DFT results

We ran ωB97M-V/SMD//B3LYP-D4 with no outer waters on aqueous [Pt(SO4)(H2O)3] (square planar, singlet, ligand bound by 1 sulfuryl O; ligand, in any protonation state: sulfate) and found that its Wiberg bond order from Pt to the ligand's sulfuryl O is 0.46, its lowest Wiberg bond order from Pt to water is 0.32 and its highest Wiberg bond order from Pt to water is 0.40.